tetragonal AuCoPd<sub>2</sub> in P4/mmm by GGA-PBEsol => B<sub>0</sub> 199 GPa
BaLa2Cd in P4mm by PET-MAD-S 1.6 (machine-learned potential) => formation energy from the elements -0.15 eV per atom
rhombohedral ordered PbS<sub>0.125</sub>Se<sub>0.375</sub>Te<sub>0.5</sub> in R-3m by GAM => V/N 35.0 Å^3/atom
tetragonal AuMnSc<sub>2</sub>C in P4/mmm, pressurized to 4 GPa by GGA-PBEsol (remark: not the ground state; doubtful: a reported test of magnetic order or of stability may not show what is said of it) => maximum local spin moment 0.000 μ_B
tetragonal PbInIr<sub>2</sub> in P4/mmm by HSE => density of states within about 0.2 eV of the Fermi energy 0.254 states/eV per atom, ⟨v<sub>F</sub>⟩ 9.267 10⁵ m/s, G<sub>VRH</sub> 35.70 GPa, polycrystalline Young's modulus (Hill) 100.3 GPa, elastic stiffness coefficient c<sub>11</sub> 299.1 GPa, elastic stiffness coefficient c<sub>12</sub> 82.04 GPa
beta-gallium selenide, uniaxial strain ε = +1.5% along [1-100] by r2SCAN+D3(BJ) => mean transverse normal strain -0.336 %
Ba2ZnO2I2 in C2/m by GGA-PBEsol => formation energy from the elements -2.13 eV per atom
trigonal Cd<sub>2</sub>OS in P3m1, pressurized to 2 GPa by r²SCAN (remark: without LO-TO splitting) => highest phonon wavenumber at q = 0 (without LO–TO splitting) 432 cm-1
hexagonal Al<sub>2</sub>ScB<sub>6</sub> in P6/mmm by PET-OMat-S (machine-learned potential) => B<sub>0</sub> 207 GPa
tetragonal AuSrSF in P4/nmm by GGA-PBEsol => V/N 18.0 Å^3/atom
tetragonal CdLiPTe<sub>4</sub> in I-4, uniaxial strain ε = -1.6% along [110] by GGA-PBEsol => V/N 32.1 Å^3/atom
tetragonal Zn<sub>4</sub>CdHf in P4/mmm by HSE12 => computed band gap 0.00 eV
tetragonal Sr<sub>2</sub>H<sub>2</sub>BrI in P4mm by DFT-LDA => V/N 22.0 Å^3/atom
tetragonal RuV<sub>5</sub>Si<sub>2</sub> in P-4m2 by PET-OMAD-S (machine-learned potential) => formation energy from the elements -0.59 eV per atom
trigonal Ga<sub>2</sub>BP<sub>3</sub> in P3m1, -1.5% equibiaxial strain in (0001) by MS2 => computed minimum vertical band gap 1.490 eV
Ba4H4ICl3 in I4mm by GGA-PBEsol => Debye characteristic temperature from elastic data 211.7 K